DFT results

Formula; Symmetry; Theory; Result
monoclinic K5NpO6; C2/m; r2SCAN; "average QTAIM atomic volume of K 20.0 Å3; average QTAIM atomic volume of Np 13.4 Å3; average QTAIM atomic volume of O 16.9 Å3"
Cs2RbVBr6; Fm-3m; r2SCAN+U+rVV10; "average QTAIM atomic volume of Cs 43.2 Å3; average QTAIM atomic volume of Rb 25.3 Å3; average QTAIM atomic volume of V 10.1 Å3; average QTAIM atomic volume of Br 41.1 Å3"
Hf2FeSi2; P4/mbm; r2SCAN; "average QTAIM atomic volume of Hf 14.1 Å3; average QTAIM atomic volume of Fe 15.0 Å3; average QTAIM atomic volume of Si 18.0 Å3"
orthorhombic Ni2W; Immm; r2SCAN; "average QTAIM atomic volume of W 13.9 Å3; average QTAIM atomic volume of Ni 11.2 Å3"
hexagonal C2STi3; P6_3/mmc; r2SCAN; "average QTAIM atomic volume of Ti 8.4 Å3; average QTAIM atomic volume of C 13.1 Å3; average QTAIM atomic volume of S 18.7 Å3"
monoclinic Ni2Se3V; P2_1/m; r2SCAN+rVV10; "average QTAIM atomic volume of Ni 11.8 Å3; average QTAIM atomic volume of V 9.8 Å3; average QTAIM atomic volume of Se 25.4 Å3"
triclinic C26H28N6; P-1; r2SCAN+rVV10; "average QTAIM atomic volume of C 9.8 Å3; average QTAIM atomic volume of H 6.7 Å3; average QTAIM atomic volume of N 14.3 Å3"
trigonal HfNa2O8P2; P-3; r2SCAN; "average QTAIM atomic volume of Na 9.5 Å3; average QTAIM atomic volume of Hf 9.9 Å3; average QTAIM atomic volume of P 2.8 Å3; average QTAIM atomic volume of O 16.8 Å3"
orthorhombic La3Se6Y; Pnnm; r2SCAN+rVV10; "average QTAIM atomic volume of La 21.7 Å3; average QTAIM atomic volume of Y 14.8 Å3; average QTAIM atomic volume of Se 32.4 Å3"
orthorhombic LiNpRbTe3; Cmcm; r2SCAN+rVV10; "average QTAIM atomic volume of Rb 29.2 Å3; average QTAIM atomic volume of Li 3.8 Å3; average QTAIM atomic volume of Np 22.4 Å3; average QTAIM atomic volume of Te 49.3 Å3"
rhombohedral BaFe7MnO24Sr7; R3m; r2SCAN+U; "average QTAIM atomic volume of Ba 19.3 Å3; average QTAIM atomic volume of Sr 15.0 Å3; average QTAIM atomic volume of Mn 6.7 Å3; average QTAIM atomic volume of Fe 6.7 Å3; average QTAIM atomic volume of O 11.8 Å3"
C16H14O4S; P-1; r2SCAN+rVV10; "average QTAIM atomic volume of C 9.6 Å3; average QTAIM atomic volume of H 6.2 Å3; average QTAIM atomic volume of O 16.0 Å3; average QTAIM atomic volume of S 25.7 Å3"
CrRh4Al3; Pmmm; r2SCAN; "average QTAIM atomic volume of Cr 9.9 Å3; average QTAIM atomic volume of Rh 20.4 Å3; average QTAIM atomic volume of Al 5.2 Å3"
orthorhombic AgCaGe; Imm2; r2SCAN; "average QTAIM atomic volume of Ca 14.0 Å3; average QTAIM atomic volume of Ag 24.6 Å3; average QTAIM atomic volume of Ge 25.4 Å3"
monoclinic K3Np2PuSe6; C2/m; r2SCAN+rVV10; "average QTAIM atomic volume of K 21.5 Å3; average QTAIM atomic volume of Np 22.4 Å3; average QTAIM atomic volume of Pu 22.0 Å3; average QTAIM atomic volume of Se 38.5 Å3"
rhombohedral CoFe3O24P6Sb2; R3; r2SCAN+U; "average QTAIM atomic volume of Co 8.0 Å3; average QTAIM atomic volume of Fe 7.6 Å3; average QTAIM atomic volume of Sb 20.6 Å3; average QTAIM atomic volume of P 2.9 Å3; average QTAIM atomic volume of O 15.7 Å3"